Relaxed structures from a DFT study of the reaction AsH3(g) → AsH2* + H* (dissociative adsorption) at the two atoms of one dimer (bare Si and bare Si) on clean Ge(001)-2×1, with its top layer of Si

They can include metastable forms and reference structures, such as a clean host or a free molecule. Learned potentials proposed many of the starting structures, and made any amorphous part.

A slab (AsGe96H35Si16), relaxed in r2SCAN+rVV10 with the first 64 atoms held:
148
Lattice="16.001 0 0 0 16.001 0 0 0 25" pbc="T T F"
H 2 0.829 6
H 6 0.829 6
H 10.001 0.829 6
H 14.001 0.829 6
H 2 3.171 6
H 6 3.171 6
H 10.001 3.171 6
H 14.001 3.171 6
H 2 4.829 6
H 6 4.829 6
H 10.001 4.829 6
H 14.001 4.829 6
H 2 7.171 6
H 6 7.171 6
H 10.001 7.171 6
H 14.001 7.171 6
H 2 8.83 6
H 6 8.83 6
H 10.001 8.83 6
H 14.001 8.83 6
H 2 11.172 6
H 6 11.172 6
H 10.001 11.172 6
H 14.001 11.172 6
H 2 12.83 6
H 6 12.83 6
H 10.001 12.83 6
H 14.001 12.83 6
H 2 15.172 6
H 6 15.172 6
H 10.001 15.172 6
H 14.001 15.172 6
Ge 2 2 7
Ge 6 2 7
Ge 10.001 2 7
Ge 14.001 2 7
Ge 2 6 7
Ge 6 6 7
Ge 10.001 6 7
Ge 14.001 6 7
Ge 2 10.001 7
Ge 6 10.001 7
Ge 10.001 10.001 7
Ge 14.001 10.001 7
Ge 2 14.001 7
Ge 6 14.001 7
Ge 10.001 14.001 7
Ge 14.001 14.001 7
Ge 0 2 8.414
Ge 4 2 8.414
Ge 8.001 2 8.414
Ge 12.001 2 8.414
Ge 0 6 8.414
Ge 4 6 8.414
Ge 8.001 6 8.414
Ge 12.001 6 8.414
Ge 0 10.001 8.414
Ge 4 10.001 8.414
Ge 8.001 10.001 8.414
Ge 12.001 10.001 8.414
Ge 0 14.001 8.414
Ge 4 14.001 8.414
Ge 8.001 14.001 8.414
Ge 12.001 14.001 8.414
Ge 4.036 0 9.836
Ge 7.965 0.001 9.831
Ge 12.052 0 9.816
Ge 15.95 0 9.813
Ge 4.04 4.002 9.818
Ge 7.947 4.003 9.818
Ge 12.032 3.997 9.831
Ge 15.957 3.998 9.831
Ge 4.046 8 9.83
Ge 7.965 8.001 9.83
Ge 12.053 8 9.808
Ge 15.967 8 9.816
Ge 4.04 11.999 9.819
Ge 7.947 11.998 9.818
Ge 12.031 12.004 9.83
Ge 15.957 12.004 9.831
Ge 1.974 0 11.125
Ge 10.022 0 11.124
Ge 2.005 3.996 11.13
Ge 9.98 3.999 11.128
Ge 1.997 8 11.132
Ge 10.028 8.001 11.115
Ge 2.004 12.005 11.131
Ge 9.98 12.001 11.128
Ge 14.004 0 11.343
Ge 5.993 4.009 11.343
Ge 14.011 8 11.325
Ge 5.993 11.992 11.343
Ge 6.005 0 11.364
Ge 13.993 3.992 11.359
Ge 6.006 8.001 11.363
Ge 13.993 12.008 11.36
Ge 2.001 1.994 12.5
Ge 10.003 1.997 12.499
Ge 2.057 5.996 12.502
Ge 10.008 6.001 12.483
Ge 2.057 10.004 12.502
Ge 10.008 10 12.485
Ge 2.002 14.007 12.503
Ge 10.004 14.004 12.497
Ge 6.006 2.013 12.824
Ge 14 1.987 12.837
Ge 5.986 5.995 12.838
Ge 13.96 6.012 12.809
Ge 5.986 10.006 12.837
Ge 13.96 9.988 12.809
Ge 6.007 13.988 12.824
Ge 13.999 14.013 12.837
Ge 0.128 1.875 14.149
Ge 11.872 1.892 14.143
Ge 3.885 2.101 14.133
Ge 8.126 2.109 14.139
Ge 8.148 5.917 14.071
Ge 0.094 5.992 14.117
Ge 0.094 10.011 14.117
Ge 8.147 10.085 14.072
Ge 3.887 13.9 14.134
Ge 8.128 13.892 14.138
Ge 11.87 14.108 14.141
Ge 3.865 5.987 14.163
Ge 11.851 6.136 14.154
Ge 11.852 9.863 14.156
Ge 3.865 10.014 14.162
Ge 0.126 14.127 14.151
Si 2.974 0 14.849
Si 1.109 3.949 14.834
Si 10.971 4.012 14.826
Si 1.188 8.001 14.822
Si 10.97 11.987 14.825
Si 1.108 12.054 14.834
Si 9.032 0 14.855
Si 8.935 8.001 15.054
Si 3.313 4.022 15.534
Si 8.752 4.03 15.52
Si 3.388 8.001 15.485
Si 3.312 11.98 15.533
Si 8.751 11.971 15.521
Si 0.755 0.001 15.591
Si 11.253 0 15.569
Si 11.288 8 15.687
H 6.254 7.997 17.035
As 7.753 7.998 17.164
H 7.967 6.837 18.087
H 7.966 9.156 18.092
